Crystal; Symmetry; System; Method; Result
tetragonal B1 In1 N2; P-4m2, no. 115; ε_biax = -2% in the (001) plane; r2SCAN; "strain energy 9.923 meV/atom; average in-plane stress (tensile positive) -8.010 GPa"
B1 strontium sulphide; -; +3.6% [111] uniaxial strain, lateral dimensions fixed; PBEsol; "strain energy 8.956 meV/atom; longitudinal stress in uniaxial tension (+) or compression (−) 3.077 GPa"